Within GGA-PBEsol, WGe$_2$SiO$_8$ (space group C2, no. 5) is found to have an energy of formation of -1.88 eV/atom.